crystal, case, functional, remark, thermodynamic transition level ε(0/-1) relative to the valence band maximum of amorphous InGaZn4O7 [eV]
substitutional N on an O site near the amorphous Al2O3/amorphous InGaZn4O7 interface, "0.0 Å into the amorphous Al2O3 from interface 1, at a site bonded to 2 Al + 2 Zn", HISS, one site in one model; a metastable level in HSE06; the same calculation in HSE06 missed its lab check, 2.03